* tetragonal BaTiO3 (P4mm, tetragonal), tetragonal perovskite structure, in shear on (010) along [100], other stresses relaxed: r²SCAN (remark: in r2SCAN the structure is unstable, or nearly so, even before it's strained) d(Ba–O) of the most stretched bond at shear strain γ = 17.5% 3.083 Å, d(Ba–O) of the most stretched bond at shear strain γ = 21% 3.143 Å, d(Ba–O) of the most stretched bond at shear strain γ = 22.8% 3.167 Å